Calculated properties

r²SCAN+U shifted to the HSE06 gap predicts that NiZnHgF$_{6}$ (space group P$\bar{3}$1c) has a refractive index at 589 nm (across c) of 1.64 and a refractive index at 589 nm (along c) of 1.63.
r2SCAN predicts that SnCu$_{2}$Y$_{2}$ (space group Cmmm) has a width of hyperbolic range of 0.00 eV and a mean interband ε2 from 800 to 2500 nm of 32.
HSE06 gives K5CuO2S (space group P4/mmm) a theoretical band gap of 2.75 eV.
r²SCAN+rVV10 gives LaYAsTe (space group R3m) an electrons per atom (filled shells, As 4p) of 3.8, a band centre from the Fermi level (filled shells, As 4p) of -2.95 eV, an electrons per atom (filled shells, Te 5s) of 1.6, a band centre from the Fermi level (filled shells, Te 5s) of -12.20 eV, an electrons per atom (filled shells, Te 5p) of 4.5 and a band centre from the Fermi level (filled shells, Te 5p) of -3.87 eV.
r2SCAN predicts that Au2BiAs (space group R-3m) has a volume of 22.2 Å³ per atom.
r2SCAN predicts that Rh$_{5}$Zr$_{2}$Ge (space group Pbam) has a unscreened plasma energy of free electrons of 2.72 eV, a least unscreened plasma energy over polarisations of 2.19 eV, a lowest plasmon of 13.88 eV, a sunlight absorbed by an opaque piece of 46 %, a daylight through a 10 nm film of 15 % and a width of hyperbolic range of 0.00 eV.
r2SCAN gives BaTa2O3(PO4)2 (space group R-3m) an electron mass (in the ab plane) of 0.67 m_e and an electron mass (along c) of 11 m_e.
r2SCAN predicts that Zr4C2AsS (space group P-6m2) has an absorption of a small sphere in water (400 to 700 nm) of 17 μm²/μm³ and an absorption of a small sphere in water (700 to 1350 nm) of 5.8 μm²/μm³.